DFT results

RPBE predicts that C-doped Σ7 (321)[-111] symmetric tilt grain boundary in fcc Cu (0.96 nm² per solute atom) (remark: only its sign in r2SCAN was checked against measurements) has a Rice-Wang ΔW_sep per solute, no solute migration to a better surface site after cleavage (< 0 embrittling) of 0.16 eV.
one-shot HSE06 on r2SCAN+rVV10 orbitals and geometries predicts that an m-ZrO2 (111) slab in vacuum (P21/c, 5 cation layers) (1x2 slab supercell without adsorbates) (remark: not checked against measurements; the k-mesh can miss a band edge) has a depth of the bulk conduction band minimum below the mean vacuum level of the two faces of 2.62 eV.